Simulation summary

At the SevenNet-l3i5+D3(BJ) (machine-learned potential) level, a neutral O vacancy (V$_{O}$) (next to 1 Al and 3 Ga) in monoclinic GaAlO$_3$ (30-atom simulation cell, with respect to the elemental phases) shows a defect formation energy of 6.44 eV.